| Crystal | System | Method | Remark | Core-level Zr 3d5/2 binding-energy shift (relative to Zr bonded to 3 N and 5 C in gaseous ZrCp(NMe2)3) [eV] | Initial-state part of the Zr 3d5/2 shift (relative to Zr bonded to 3 N and 5 C in gaseous ZrCp(NMe2)3) [eV] | Final-state (screening) part of the Zr 3d5/2 shift (relative to Zr bonded to 3 N and 5 C in gaseous ZrCp(NMe2)3) [eV] |
|---|---|---|---|---|---|---|
| hydroxylated m-ZrO2(-111) slab with 4.5 bridge-bonded OH per nm² of surface | Zr atom (in C9H17N2O3Zr; bonded to 2 N and 5 C, and to 2 O of the surface) of the adsorbed product of the step O-Zr(C5H5)(NMe2)2* + O3 → O-Zr(C5H5)(NMe2)(NMeCH2-OOOH)* (earlier: ZrCp(NMe2)3 binds at O-H and loses NMe2 as HNMe2), θ = 0.75 nm⁻² | r2SCAN ΔSCF on r2SCAN+rVV10 geometries | not checked against measurements; the product may have lower forms; less sure for a transition metal in a compound | 0.28 | 1.22 | -0.94 |